Simulation summary

Calculations on the 16-formula-unit cell of α-PbO2-phase TiO2 containing 3 P and 1 Li in place of Ti atoms (lowest-energy configuration found, zero stress, space group P1) with r2SCAN+rVV10 (remark: not checked against measurements; the α-PbO2-type cell is partly reconstructed; the α-PbO2-type cell's phonons weren't tested) yield a shortest crystallographic axis length of 4.560 Å, an intermediate lattice parameter of 4.756 Å, a maximum lattice parameter of 5.695 Å, a volume per formula unit of 30.77 Å³ and a max. displacement from ideal site of 0.72 Å.